DFT results

Formula	Symmetry	Case	Method	Remark	Surface energy [J/m²]
Cu7Se4	Pnma	(010) surface	r²SCAN	-	0.31
Bi15TlO8F32(001) surface	P1	-	r²SCAN+rVV10	-	0.56
Cu2SiO3(11-20) surface	P6/mmm	-	r²SCAN	may be polar	0.49
Mo5TaTe8(10-12) surface	P31	-	r²SCAN	-	0.40
Os2IrO6(103) surface	P42/mnm	-	r²SCAN	-	1.74
Sn5O6(21-1) surface	P21/c	-	r²SCAN	-	0.60
Ga2Sr2Se5(100) surface	Pbca	-	r²SCAN+rVV10	-	0.57
VO5BH2(001) surface	P-1	-	r²SCAN+U+rVV10	-	0.28